First-principles data

aqueous equilibrium [WO4]²⁻ + H3PO4 + H2O ⇌ [WO2(HPO4)(OH)2(H2O)]²⁻, ligand, in any protonation state: phosphate
functional: r²SCAN-D4/SMD//B3LYP-D4 with 12 explicit outer waters
remark: not checked against measurements, and ωB97M-V/SMD's mean absolute error on binding constants is 1.8 log units
log10 of the equilibrium constant at 25 °C: 3.7